Computed values

At the r²SCAN level, Ta₃Ti₂CN₄ [P6̄m2, no. 187] shows a density ρ of 11.09 g/cc, a mean nearest-neighbor separation of 2.186 Å, a unit-cell parameter a of 2.946 Å, a c-axis lattice parameter of 14.07 Å and an average of the 6 shortest interatomic distances from the Ti site of 2.200 Å.
According to r2SCAN+rVV10, Ca₂MnO₂Cl₂ [I4/mmm, no. 139] has a density ρ of 3.396 g/cc, a mean nearest-neighbor separation of 2.344 Å, a unit-cell parameter a of 4.031 Å, a c-axis lattice parameter of 14.32 Å and an average of the 4 shortest interatomic distances from the Ca site of 2.521 Å.
According to r²SCAN, Zr₂PdGe [P4/mmm, no. 123] has a density ρ of 8.169 g/cc, a mean nearest-neighbor separation of 2.903 Å, a unit-cell parameter a of 3.117 Å, a c-axis lattice parameter of 7.563 Å and an average of the 12 shortest interatomic distances from the Ge site of 2.977 Å.
According to r²SCAN, RbLi2O3 [Imm2] has a density ρ of 2.907 g/cc, a mean nearest-neighbor separation of 1.859 Å, a unit-cell parameter a of 4.376 Å, a lattice parameter b of 13.33 Å, a c-axis lattice parameter of 5.770 Å and an average nearest-neighbor distance around Rb (CN = 6) of 2.807 Å.
At the r²SCAN level, Hf₃ZrSi₂ [Fmm2, no. 42] shows a density ρ of 10.08 g/cc, a mean nearest-neighbor separation of 2.733 Å, an average nearest-neighbor distance around Hf (CN = 15) of 3.179 Å and an average nearest-neighbor distance around Zr (CN = 15) of 3.181 Å.
According to r²SCAN, MgRh₂Al [Fm3̄m, no. 225] has a density ρ of 7.751 g/cc, a mean nearest-neighbor separation of 2.615 Å, a unit-cell parameter a of 6.040 Å and an average of the 8 shortest interatomic distances from the Al site of 2.615 Å.
According to r²SCAN, SrZn₂ [Cmmm, no. 65] (remark: doubtful: the cell's symmetry or starting geometry may have kept it from a lower structure) has a density ρ of 4.834 g/cc, a mean nearest-neighbor separation of 2.853 Å, a unit-cell parameter a of 4.493 Å, a lattice parameter b of 7.820 Å, a c-axis lattice parameter of 4.270 Å and an average of the 4 shortest interatomic distances from the Zn site of 2.791 Å.
At the r²SCAN level, CaZnO₂ [Cmcm, no. 63] shows a density ρ of 4.623 g/cc, a mean nearest-neighbor separation of 2.058 Å, a unit-cell parameter a of 3.188 Å, a lattice parameter b of 10.91 Å, a c-axis lattice parameter of 5.675 Å and an average of the 6 shortest interatomic distances from the Ca site of 2.425 Å.
At the HSE level, Rb₂ZrBr₅I [I4mm, no. 107] shows a density ρ of 3.830 g/cc, a mean nearest-neighbor separation of 2.933 Å, a unit-cell parameter a of 7.788 Å, a c-axis lattice parameter of 11.28 Å and an average of the 12 shortest interatomic distances from the Rb site of 3.927 Å.
At the r²SCAN level, CoPt8 [I4/mmm] shows a density ρ of 20.00 g/cc, a mean nearest-neighbor separation of 2.717 Å, a unit-cell parameter a of 8.304 Å, a c-axis lattice parameter of 3.900 Å and an average of the 12 shortest interatomic distances from the Pt site of 2.769 Å.
According to HSE, Rb₂ZrClI₂Br₃ [Fmm2, no. 42] has a density ρ of 3.752 g/cc, a mean nearest-neighbor separation of 2.923 Å, a unit-cell parameter a of 11.17 Å, a lattice parameter b of 11.49 Å, a c-axis lattice parameter of 10.92 Å and a mean nearest-neighbour distance of Br of 2.619 Å.
According to r2SCAN+D3(BJ), KH2I [P21/m] (remark: doubtful) has a density ρ of 2.491 g/cc, a mean nearest-neighbor separation of 1.989 Å, a c-axis lattice parameter of 9.286 Å, a conventional unit-cell parameter β of 96.34 deg and an average of the 2 shortest interatomic distances from the K site of 3.054 Å.
At the r²SCAN level, Ag₂PbCdCl₆ [R3, no. 146] shows a density ρ of 4.778 g/cc, a mean nearest-neighbor separation of 2.672 Å, a unit-cell parameter a of 6.929 Å, a c-axis lattice parameter of 18.76 Å and an average nearest-neighbor distance around Ag (CN = 6) of 2.783 Å.
According to r2SCAN+D3(BJ), Hf₅C [R3̄m, no. 166] has a density ρ of 12.97 g/cc, a mean nearest-neighbor separation of 2.687 Å, a unit-cell parameter a of 3.219 Å, a c-axis lattice parameter of 38.72 Å and an average distance from the Hf site to its first coordination shell of 3.026 Å.
At the r²SCAN level, BaMgTiSe₄ [P4/nbm, no. 125] shows a density ρ of 3.943 g/cc, a mean nearest-neighbor separation of 2.573 Å, a unit-cell parameter a of 8.260 Å, a c-axis lattice parameter of 6.485 Å and an average of the 4 shortest interatomic distances from the Mg site of 2.582 Å.
At the r²SCAN level, TaSe₂ [P6₃/mmc, no. 194] shows a density ρ of 7.312 g/cc, a mean nearest-neighbor separation of 2.597 Å, a unit-cell parameter a of 3.508 Å, a c-axis lattice parameter of 14.45 Å and an average of the 6 shortest interatomic distances from the Ta site of 2.597 Å. In experiments on TaSe2 (P63/mmc), the density is 8.669 g/cm³ (2H) and a = 3.43, c = 12.71 Å (2H).
According to r²SCAN, ZrTaW₈ [P1̄, no. 2] has a density ρ of 17.53 g/cc, a mean nearest-neighbor separation of 2.728 Å, a unit-cell parameter a of 5.317 Å, a lattice parameter b of 5.318 Å, a c-axis lattice parameter of 6.979 Å and an average of the 8 shortest interatomic distances from the Zr site of 2.806 Å.
According to r²SCAN, InN [F-43m] (-1% uniaxial strain along [110]) has a density ρ of 6.853 g/cc, a mean nearest-neighbor separation of 2.163 Å, a shortest N–X distance (X in the first shell) of 2.163 Å, a longest N–neighbour distance in the first coordination sphere of 2.166 Å and a ⟨ε⊥⟩ of 0.321 %. In the lab, unstrained InN (cubic, F-43m) shows a density of 6.97 g/cm³ (X-ray).
At the r²SCAN level, NaAg₃Br₃I [Cm, no. 8] shows a density ρ of 4.530 g/cc, a mean nearest-neighbor separation of 2.733 Å, a unit-cell parameter a of 8.927 Å, a lattice parameter b of 9.158 Å, a c-axis lattice parameter of 7.686 Å and a conventional unit-cell parameter β of 123.7 deg.
According to r²SCAN, MgCdSe₂ [P2₁/m, no. 11] has a density ρ of 4.956 g/cc, a mean nearest-neighbor separation of 2.588 Å, a unit-cell parameter a of 4.033 Å, a lattice parameter b of 6.845 Å, a c-axis lattice parameter of 7.153 Å and a conventional unit-cell parameter β of 90.21 deg.
At the r²SCAN level, PdNiCuAl [I-4m2] shows a density ρ of 8.503 g/cc, a mean nearest-neighbor separation of 2.556 Å, a unit-cell parameter a of 3.861 Å, a c-axis lattice parameter of 6.700 Å and an average of the 12 shortest interatomic distances from the Al site of 2.614 Å.
According to r²SCAN, ScZnGaSi [Pmmm, no. 47] has a density ρ of 5.398 g/cc, a mean nearest-neighbor separation of 2.787 Å, a unit-cell parameter a of 3.923 Å, a lattice parameter b of 3.961 Å, a c-axis lattice parameter of 4.122 Å and an average of the 12 shortest interatomic distances from the Si site of 2.830 Å.
At the r²SCAN level, LaNaSeTe [R3̄m, no. 166] shows a density ρ of 4.741 g/cc, a mean nearest-neighbor separation of 3.014 Å, a unit-cell parameter a of 4.969 Å, a c-axis lattice parameter of 36.21 Å and an average of the 4 shortest interatomic distances from the Na site of 3.092 Å.
According to GGA-PBEsol, Hg₄S₂SeTe [Cm, no. 8] has a density ρ of 7.863 g/cc, a lattice parameter b of 4.315 Å, a conventional unit-cell parameter β of 117.4 deg and an average of the 4 shortest interatomic distances from the Hg site of 2.646 Å.
At the GGA-PBEsol level, PrIrPt [Imma, no. 74] shows a density ρ of 16.13 g/cc, a mean nearest-neighbor separation of 2.824 Å, a unit-cell parameter a of 5.319 Å, a lattice parameter b of 5.384 Å, a c-axis lattice parameter of 7.594 Å and an average of the 16 shortest interatomic distances from the Pr site of 3.176 Å.
According to r2SCAN+D3(BJ), Y₄TeSe₃At₄ [Cm, no. 8] has a density ρ of 6.011 g/cc and a conventional unit-cell parameter β of 96.56 deg.
At the r²SCAN level, LaZn₄Si₃ [P4/mmm, no. 123] shows a density ρ of 5.625 g/cc, a mean nearest-neighbor separation of 2.574 Å, a unit-cell parameter a of 4.379 Å, a c-axis lattice parameter of 7.463 Å and an average of the 16 shortest interatomic distances from the La site of 3.289 Å.
At the HSE level, CaZrCl₆ [Fm3̄m, no. 225] shows a density ρ of 2.025 g/cc, a mean nearest-neighbor separation of 2.496 Å, a unit-cell parameter a of 10.41 Å and an average of the 2 shortest interatomic distances from the Cl site of 2.603 Å.
At the r²SCAN level, CsRb₂AuF₄ [Imm2, no. 44] shows a density ρ of 5.445 g/cc, a mean nearest-neighbor separation of 2.542 Å, a unit-cell parameter a of 3.833 Å, a lattice parameter b of 6.785 Å, a c-axis lattice parameter of 13.53 Å and an average of the 4 shortest interatomic distances from the Au site of 2.343 Å.
According to r²SCAN, Y2Pt3PdAl2 [P3m1] has a density ρ of 10.28 g/cc, a mean nearest-neighbor separation of 2.681 Å, a unit-cell parameter a of 4.318 Å, a c-axis lattice parameter of 9.242 Å and an average of the 6 shortest interatomic distances from the Al site of 2.603 Å.
At the r²SCAN level, TiCu2Al [P4/mmm] shows a density ρ of 6.126 g/cc, a mean nearest-neighbor separation of 2.626 Å, a unit-cell parameter a of 4.036 Å, a c-axis lattice parameter of 3.360 Å and an average of the 12 shortest interatomic distances from the Ti site of 2.702 Å.
At the r²SCAN level, Cr₃Si [Pm3̄n, no. 223] (-1.2% (110) biaxial strain) shows a density ρ of 6.911 g/cc, a mean nearest-neighbor separation of 2.290 Å, a shortest Si–X distance (X in the first shell) of 2.480 Å, a longest Si–neighbour distance in the first coordination sphere of 2.517 Å and an εzz (z normal to the (110) plane) of 0.793 %. Experiment gives unstrained Cr3Si (A15, Pm-3n) a density of 6.52 g/cm³ (pycnometric).